- cyclo[C(CH3)CH2CH2CH2CH]* + * → cyclo[C(CH3)CH2CH2CHCH]* + H* on Al3Sc(111) (Al/Sc-terminated): optB88-vdW//rev-vdW-DF2 (remark: not checked against measurements) reaction energy relative to isolated adsorbed species, without coadsorbate interactions -0.08 eV